Formula; Symmetry; Case; Functional; (010) surface energy γ for the lowest-energy termination at the germanium-rich limit [J/m²]
Ti₆Ge₅; #72; face: (0 1 0), rich: Ge; r2SCAN; 1.08